We ran HSE06 on the (100) MgCd2Hg2S5 surface (I-4m2) (film thickness 8.3 Å) and found that its surface energy is 0.35 J/m².
We ran PBEsol on a neutral Zn vacancy (site 1 of 3) in Ba2Pt3PdZn4 (P-4m2) (30-atom cell, from the pure elements) and found that its formation energy is 1.40 eV.
We ran HSE06 on ordered Cd0.75Hg0.25S (Amm2) and found that its calculated band gap is 1.45 eV.
When the C(i)× defect in Yb4Bi3 (I-43d) (supercell of 28 atoms) is calculated with r2SCAN, the largest shift of a host atom is 0.676 Å.
We ran HSE06 on Ga substituting for In in InS (Pnnm) (1 in 16) and found that its calculated widest gap near the Fermi level is 2.301 eV and its calculated gap between filled and empty levels is 2.301 eV. As measured, undoped InS (β, orthorhombic, Pnnm) has a band gap of 2.07 eV (indirect).
When the (110) surface of VIr3In2 (P4/mmm) (6.2 Å film) is calculated with LDA, the calculated band gap is 0.00 eV.
We ran PBEsol on the V(P)× defect (site 1 of 4) in InAl4P4Sb (R3m) (40-atom supercell, referenced to the pure elements) and found that its formation energy is 2.16 eV.
When MgZr3 (Pmmn) is calculated with LDA, the lowest optical phonon at the zone centre (negative if imaginary) is 63.05 cm⁻¹.
We ran r2SCAN+rVV10 on the (010) surface of Ge2Sb2SeTe4 (Cm) (11.8 Å film) (remark: doubtful: it includes the strain energy of another functional's geometry) and found that its surface energy is 0.25 J/m².
We ran PBEsol on the (110) surface of Y5CuIn4 (P4/mmm) (7.4 Å film) and found that its work function is 3.62 eV.
When YNiIn2 (Cmcm) is calculated with LDA (remark: doubtful: it includes the strain energy of another functional's geometry), the formation energy is -0.52 eV per atom.
When the (010) GaAl2AsSb2 surface (Cm) (film thickness 4.2 Å) is calculated with r2SCAN, the surface energy is 0.54 J/m².
When ScPd14Ag (P4/mmm) is calculated with MGGAC, the density of states within about 0.4 eV of the Fermi level is 1.105 states/eV per atom.
We ran MACE-MPA-0+D3(BJ) (machine-learned potential) on K substituting for Ca in CaSnO3 (R-3) (1 in 6) and found that its substitution energy is 4.32 eV.
When Mg2FeRh4Ge (P4/mmm) is calculated with r2SCAN+rVV10, the density of states within about 0.4 eV of the Fermi level is 0.235 states/eV per atom, the spin polarisation near the Fermi level is 0.31 % and the largest spin moment on one atom is 3.532 μB.
We ran r2SCAN+SOC on the (100) Cu5In surface (Cmmm) (film thickness 7.6 Å) (remark: doubtful) and found that its density of states within about 0.2 eV of the Fermi level is 0.333 states/eV per atom.